## VTaC2 [P63/mmc, No. 194]
DFT (r2SCAN) results
formation energy from the elements: -0.6 eV atom⁻¹

## α-V2Pb3O8
r²SCAN, of the electrons alone, at long wavelengths results
index of refraction (n): 2.236
Δn: 0.167

## Pb3O5Te [Cmc21, No. 36]
DFT (r2SCAN) results
formation energy from the elements: -1.2 eV atom⁻¹

## AlZnSbSe [R3m, No. 160]
DFT (r2SCAN) results
electron band mass: 0.15 mₑ

## BeZnP2Se6 [R3, No. 146]
r²SCAN+rVV10 results
mean atomic volume: 22 Å³ per atom

## Cd5Te4I2 [P-4m2, No. 115]
r²SCAN, averaged at 300 K results
direction-averaged hole mass: 0.83 mₑ

## Hg2GeSe4 [I-4, No. 82]
an optimally tuned hybrid with spin-orbit coupling results
computed E_gap: 1.2 eV
expt.: band gap 1.17 eV (low-temperature tetragonal)

## KMg2Zn2As3 [P-4m2]
DFT (r2SCAN) results
theoretical density: 3.94 g cm⁻³
crystal binding energy relative to isolated atoms: 2.58 eV atom⁻¹